DFT results

* C on Hf's site near the interface of monoclinic HfO2(001) on amorphous SiO2, 0.4 Å into the monoclinic HfO2 from interface 2, at a site bonded to 7 O: HISS (remark: one site in one model; a metastable level in HSE06; includes a wider rearrangement of the stack; involves a charge at which the stack's own anions bond to each other; the same calculation in HSE06 missed its lab check) E_t − E_V (+2/+1, m-HfO2) 1.59 eV